Computed values

Crystal, Symmetry, Case, Method, Remark, Result
Mg5In6Ga, Immm, "(001) surface, 6.7 Å film", HSE06, -, calculated energy gap 0.00 eV
Ni3ZrS3, #148, "Al-for-Ni substitution, 1/12 substitution", r²SCAN, doubtful: it includes the strain energy of another functional's geometry, energy of substitution -0.01 eV
WCo2Si2, #139, "(100) slab, 7.0 Å thick film", PBEsol, -, N(E) within ~0.2 eV of E_F 0.859 states/eV per atom
InTlNa2S4, #10, "Se-for-S substitution (next to 2 In, 3 Na and 1 Tl), 1/16 substitution", LDA, doubtful: it includes the strain energy of another functional's geometry, energy of substitution 0.37 eV
Bi2Au3KRb2, #166, "neutral interstitial Bi, vs. pure elements, 32 atoms/cell", HSE06, doubtful: it includes the strain energy of another functional's geometry, defect formation energy 2.18 eV
Chevrel-phase Mo3Te4, -, "Cd-for-Mo substitution, 1/12 substitution", r²SCAN, -, energy of substitution 1.45 eV
NiCoAs, #189, "(10-10) slab, 10.4 Å thick film", SG4, -, N(E) within ~0.2 eV of E_F 0.959 states/eV per atom
SrKSb, #194, "(11-20) slab, 11.5 Å thick film", r²SCAN, -, CBM depth below vacuum 2.33 eV